First-principles data

Cs8TeSe3 [#221] / diffusion Monte Carlo on cohesion (with LDA's fixed nodes) / DMC atomization energy per atom 2.71 eV per atom
NaScV2O6 [#26] / r2SCAN (remark: the magnetic order is undecided) / net magnetic moment μ 0.20 μB/atom
V3PdSb4 [Cmcm] / r2SCAN / ρ 7.43 g/cm3 / energy above the convex hull of competing phases 22 meV atom⁻¹ / cohesive energy 3.83 eV per atom / electronic density of states at the Fermi level N(EF) 0.11 per eV per atom
TiVBe4 [#216] / r2SCAN / maximum on-site magnetic moment 1.81 Bohr magnetons / μ_0M_s 0.51 T / abs((N_↑ − N_↓)/(N_↑ + N_↓)) at EF 57 % / FM stabilisation energy against the most favourable competing order 15 meV per magnetic atom